Simulation summary

compound & space group & case & functional & remark & result & expt. \\
\hline
In$_{3}$Pt$_{2}$ & P-3m1, no. 164 & Na atom occupying an In lattice site (Na$_\text{In}$) (6-fold site), 1 of 18 replaced & r²SCAN+rVV10 & - & density of electronic states g(E) within roughly 0.4 eV on either side of the Fermi level 0.224 states/eV per atom & - \\
(10-10)-oriented CdSr$_{2}$O$_{3}$ surface & P-3m1, no. 164 & slab thickness = 6.1 Å & SCAN+rVV10 & doubtful: the cells may differ in a second way, such as a distortion that only some of them made, so their differences needn't come from the stated change & E$_{vac}$ − E$_{VBM}$ 4.7 eV & - \\
FePt2Pd2Ni3 & P2/m & - & PBEsol & - & calculated VBM–CBM gap 0.0 eV & - \\
(10-10)-oriented CuTi$_{6}$Te$_{2}$ surface & P-62m, no. 189 & slab thickness = 18.3 Å & PBEsol & - & WF 3.8 eV & - \\
Zr3TiO8 & P-43m & N substituting for O (4-fold site), 12.5% N & HSE06 & - & calculated widest gap in the density of states around E$_{F}$ 3.348 eV; calculated gap between the highest occupied and lowest unoccupied levels 0.000 eV; net spin magnetic moment per cell 1 μ_B; largest local spin magnetic moment μ$_{spin}$ 0.495 μ_B & - \\
Ga2GeBi & I-42d & (110) surface, 8.5 Å film & HSE06 & - & WF 4.0 eV & - \\
MnFe2Co2 & Fmmm & (010) surface, 7.9 Å film & PBEsol & doubtful & WF 5.0 eV & - \\
Al$_{6}$P$_{3}$As$_{2}$Sb & Cm, no. 8 & Hg atom occupying an Al lattice site (Hg$_\text{Al}$) (site 4 of 6), 1 of 36 replaced & PBEsol & doubtful & net spin magnetic moment per cell 0.234 μ_B; largest local spin magnetic moment μ$_{spin}$ 0.024 μ_B & - \\
FeVO4 & Imma & Cl substituting for O (next to 1 V), 1 in 16 & r2SCAN & - & calculated widest gap in the density of states around E$_{F}$ 0.417 eV; calculated gap between the highest occupied and lowest unoccupied levels 0.417 eV & undoped FeVO4 (phase I, P-1): band gap = 2.1 eV \\
Pt$_{6}$CrNb & P4/mmm, no. 123 & neutral Nb vacancy (V$_\text{Nb}$), supercell size: 32 atoms, reference: pure elements & PBEsol & - & energy of formation 3.0 eV & - \\
Al$_{4}$Cu$_{15}$Ag & P4/mmm, no. 123 & - & HSE06 & - & formation enthalpy -0.1 eV atom⁻¹ & - \\
(010)-oriented Ge$_{5}$Si$_{3}$C$_{2}$ surface & Imm2, no. 44 & slab thickness = 5.4 Å & HSE06 & - & WF 4.7 eV & - \\
Ta3WMo8 & Immm & - & r²SCAN+rVV10 & doubtful: it includes the strain energy of another functional's geometry & formation enthalpy -0.1 eV atom⁻¹ & - \\
ZnTlLiSe$_{2}$ & P3m1, no. 156 & In atom occupying a Tl lattice site (In$_\text{Tl}$), 25% In substitution & HSE06 & - & calculated widest gap in the density of states around E$_{F}$ 1.286 eV; calculated gap between the highest occupied and lowest unoccupied levels 1.286 eV & - \\
Zr2S3Te & C2/m & neutral Te vacancy, 36-atom cell, from the pure elements & rVV10 & - & energy of formation 2.0 eV & - \\
PtCo$_{2}$ & - & (110)-cut slab, around 7 Å thick, {100} surface in the parent cubic setting & BEEF-vdW & - & magnetic moment per atom 1.3 Bohr magnetons per atom & - \\